[r2SCAN] amorphous Ga-Zn oxide (Ga:Zn = 5:1), Ga atom (bonded to 4 O; 3.28 Å from the defect) at interstitial H (charge -1; as H on metal; nearest metals Ga at 1.6 Å, Ga at 1.6 Å, Ga at 2.9 Å, Ga at 3.0 Å and Ga at 3.3 Å) (remark: such values missed their lab check; a learned potential made the glass; usually not the lowest form at this charge): ⁷¹Ga quadrupole coupling constant (C_Q) = 9.3 MHz, electric field gradient asymmetry parameter = 0.16
[HSE06] an N vacancy with added 2 F near the interface of Si3N4 on the polar faces of Al0.25Ga0.75N, 1.4 Å into the Al0.25Ga0.75N from interface 1, the metal face, (0001), of Al0.25Ga0.75N against Si3N4 (remark: one site in one model): net spin moment, q = 0 = 1 μ_B, largest local magnetic moment by Hirshfeld analysis, on Ga, charge state 0 = 0.33 μ_B
[PBE0-D3(BJ)/SMD//B3LYP-D4] reaction in water in which HOCl oxidizes the Si–H bond of SiH(SiH3)2–H (a molecular model of silicon), one-step oxidation pathway at c_etchant = 1 M, model with 3 additional explicit H₂O (remark: this method missed its lab check): Gibbs energy of the transition state relative to the separated reactants (Si-O forms, H-O forms, Si-H breaks, O-Cl breaks and H transfer, 25 °C) = 110.8 kJ/mol
[HSE06 ΔSCF on r2SCAN+rVV10 geometries] a-SiO2 (4.1 Si-CH3/nm²), C atom (in a molecule with no bond to the surface; bonded to 3 H and N; one of 8 alike) of intact adsorbed Zr(NMe2)4, areal coverage of 0.69 per square nanometer (remark: not checked against measurements; one small patch, and a learned potential made the glass): C 1s BE shift relative to the average over 8 C atoms with 3 H and one N neighbor in free Zr(NMe2)4 molecules = -0.72 eV
[r2SCAN + harmonic transition-state theory] V_O near the a-SiO2/β-Ga2O3(-201) interface, 1.7 Å into the β-Ga2O3 from interface 1, total charge +2, reaction: H in the O vacancy + H on a nearby anion → the vacancy + H2 (remark: one path at one site in one model; the reactants have a lower arrangement; only H's modes are counted; no tunnelling; not checked against measurements): H/D KIE for the forward step at 125 °C = 3.5, H/D KIE for the forward step at 400 °C = 2.2
[ωB97X-D3(BJ)] reactant complex of the gas-phase reaction Ru(cyclo[CHCHCHCHN])(EtCp) + Si(OH)3(Si(OH)3) → Ru(Si(OH)3)(EtCp) + Si(OH)3(cyclo[NCHCHCHCH]), singlet; second reactant: a molecular model of an oxygen vacancy, which is an Si-Si bond; surface modeled: silica: r(Ru–N) of the scissile bond = 2.18 angstrom, Ru-N Mayer bond order (bond broken by the reaction) = 0.38, scissile Si–Si bond distance = 2.32 angstrom, Mayer index for the Si–Si bond that undergoes scission = 0.88, Ru–Si separation for the bond created by the reaction = 4.67 angstrom, Ru-Si Mayer bond order (bond formed by the reaction) = 0.00
[r2SCAN+rVV10//rev-vdW-DF2] the reaction H2O* → OH* + H* on Ru(10-15) precovered with 5.9 C2H5 per nm², 1.35 nm² cell (remark: the same calculation in rev-vdW-DF2 missed its lab check on clean surfaces' barriers; the layer has a lower arrangement that the search missed; the search may have missed a lower arrangement of the layer; it binds differently on the clean surface): transition-state destabilization relative to the clean surface, both energies referenced to the gas (positive = less stable) = 0.59 eV
[rev-vdW-DF2] Zn in place of one Ti atom 1.3 Å below the Si-terminated C49-TiSi2(021) surface, axes a < c < b, Zn relaxes off the site (remark: this method missed its lab check on pure metals; the real surface would probably be partly covered by its own adatoms): formation energy of substitutional Zn on the Ti site (referenced to the elemental solids) = 2.38 eV
[RPBE + transition-state theory with a kT/h prefactor] a Si dangling bond (backed by two Si and one O) near the interface of SiO2 on Si(001), 1.2 Å into the Si from interface 1, total charge 0, reaction: Si-H + HCl → Si-Cl + H2 (remark: one path at one site in one model; the reactants have a lower arrangement; not checked against measurements): log10 of the ZPE-corrected forward rate constant in s⁻¹ at 125 °C = 4.9, log10 of the ZPE-corrected forward rate constant in s⁻¹ at 400 °C = 8.4
[r2SCAN ΔSCF on r2SCAN+rVV10 geometries] hydroxylated anatase TiO2(001), with 4.7 terminal OH per nm², C atom (bonded to 3 H and O; one of 3 alike) of intact adsorbed Si(nPr)(OMe)3, coverage 0.78 per nm² (remark: not checked against measurements; the real surface's full reconstruction is left out): core-level C 1s binding-energy shift (relative to C bonded to 3 H and O in gaseous Si(nPr)(OMe)3, a mean over 3 such atoms) = -0.19 eV, initial-state part of the C 1s shift (relative to C bonded to 3 H and O in gaseous Si(nPr)(OMe)3, a mean over 3 such atoms) = 1.03 eV, final-state (screening) part of the C 1s shift (relative to C bonded to 3 H and O in gaseous Si(nPr)(OMe)3, a mean over 3 such atoms) = -1.22 eV
[r2SCAN on r2SCAN+rVV10 geometries] amorphous Al2O3 with 7.2 F atoms/nm², reacted CF2 (split into CF (on Al and O) and F (on Al)), areal coverage of 0.90 per square nanometer (remark: one small patch, and a learned potential made the glass; the surface is metastable, as it has a lower form; other products may be lower): adsorbate-induced VL shift vs. the surface before adsorption = 0.42 eV
[HSE06] ZrSiO4 [I41/amd, #141], interstitial H (H_i), charge 0, spin 1/2, about C1 symmetry, nucleus: O with 1 H at 0.99 Å, 1 Si at 1.69 Å and 2 Zr at 2.32 to 2.46 Å, 2.32 Å from the atom with the most spin (remark: this charge is never the stable one): site-projected net spin of p character (PAW sphere) = -0.001 electrons
[harmonic transition-state theory on r2SCAN+rVV10//rev-vdW-DF2] CH(ads) → C(ads) + H(ads) over Al-terminated NiAl (100) (remark: the same calculation in rev-vdW-DF2 missed its lab check on barriers): log10(kf/s⁻¹) at 200 °C = -1.2, log10(kf/s⁻¹) at 300 °C = 1.3, log10(kf/s⁻¹) at 400 °C = 3.1, base-10 logarithm of the per-site reverse rate constant in s⁻¹ at 300 °C and unit coverages = -1.4
[PBEsol (partly with r2SCAN force constants) + T-matrix and Boltzmann transport] AlSb [F-43m], W on Al's site, charge +1, 2 unpaired electrons, no free-carrier scattering, 1e20 defects/cm³ (remark: the same calculation in r2SCAN missed its lab check on dopants that give free carriers; the defect's scattering is probably a little low; leaves out scattering by the defect's spin or reorientation): κL (300 K, boundary MFP 20 nm) = 3.58 W/m-K, κL (300 K, boundary MFP 100 nm) = 6.68 W/m-K, κL (300 K, boundary MFP 1000 nm) = 11.1 W/m-K
[r2SCAN] MgO, B-Li pair (B_Mg–Li_Mg), charge 0, Cs symmetry, local vibrational mode: the 2nd highest of 4: fraction of the mode's kinetic energy localized on the defect's B atom = 0.72, normalized kinetic energy distribution (KED) weight in the mode for a neighboring O atom 1.43 Å away from the defect's B = 0.08, fraction of the mode's kinetic energy on an O atom 1.40 Å from the defect's B (larger fraction of 2 such atoms) = 0.08, kinetic energy distribution (KED) fraction for the more weakly contributing of 2 O atoms located 1.40 Å from the defect B = 0.08, displacement angle θ relative to ⟨111⟩ (defect B) = 21 °
[PBEsol on HSE06 geometries] AlN, Y-vacancy pair (Y_Al–V_N), charge -1, spin 1, about Cs symmetry, nucleus: Al with 3 N at 1.90 to 1.95 Å, 2.85 Å from the atom with the most spin (remark: the ground state is unsure): ²⁷Al CQ = 5.06 MHz, Voronoi atomic spin population ρ = 0.266 electrons